DFT results

We ran PBE on a freestanding sheet of Sn2SO (remark: doubtful: it includes the strain energy of another functional's geometry) and found that its mixing energy relative to isostructural SnO and SnS sheets is 93.62 meV/atom.